Computed values

At the PBE level, CaYTl2 (Fm-3m) shows a ρ of 7.85 g/cm^3, an energy above the convex hull of competing phases of 21 meV/atom, an atomization energy per atom of 2.92 eV/atom and an electronic DOS g(EF) of 0.65 per eV per atom.